Calculated properties

At the PBEsol on HSE06 geometries level, a B–H defect pair (B_Si–H_i) in disilicon dinitride oxide (space group Cmc2_1) (q = +1, S = 1/2, approximately C1 symmetry) shows a summed spin population Σρ(B) of -0.01 electrons, a summed spin population Σρ(H) of 0.00 electrons, a summed spin population Σρ(N) of 0.86 electrons, a summed spin population Σρ(O) of 0.14 electrons and a summed spin population Σρ(Si) of 0.00 electrons.

According to HSE06, a vacancy–H defect pair (V_B–H_i) in h-boron nitride (space group P6_3/mmc) (q = -1, S = 1/2, near-C_2v symmetry, at the experimental lattice constants) has a summed spin population Σρ(B) of 0.02 electrons, a summed spin population Σρ(H) of 0.02 electrons and a summed spin population Σρ(N) of 0.96 electrons.

At the DD-PBE0 on HSE06 geometries level, a B–vacancy defect pair (B_Si–V_Si) in diamond cubic silicon (space group Fd-3m) (-1 charge state, spin-1, near-C_3v symmetry) shows a summed spin population Σρ(B) of 0.00 electrons and a summed spin population Σρ(Si) of 2.00 electrons.

According to PBEsol on HSE06 geometries, a B interstitial (B_i) in 4H-silicon carbide (4H, q = +2, S = 1/2, approx. C_3v) has a summed spin population Σρ(B) of 0.37 electrons, a summed spin population Σρ(C) of 0.35 electrons and a summed spin population Σρ(Si) of 0.28 electrons.

According to PBEsol on HSE06 geometries, a B–H defect pair (B_Si–H_i) in α-quartz silica (space group P3_221) (q = +1, S = 1/2, approximately C1 symmetry) (remark: HSE06, which gave the structure, may spread the hole too far) has a summed spin population Σρ(B) of -0.01 electrons, a summed spin population Σρ(H) of 0.00 electrons, a summed spin population Σρ(O) of 1.02 electrons and a summed spin population Σρ(Si) of -0.01 electrons.

According to r2SCAN on HSE06 geometries, a B substitutional on Si (B_Si) in hafnium silicate (space group I4_1/amd) (charge +1, spin 1, about C2v symmetry) (remark: a lower, rearranged state exists) has a summed spin population Σρ(B) of -0.03 electrons, a summed spin population Σρ(Hf) of -0.03 electrons, a summed spin population Σρ(O) of 2.07 electrons and a summed spin population Σρ(Si) of 0.00 electrons.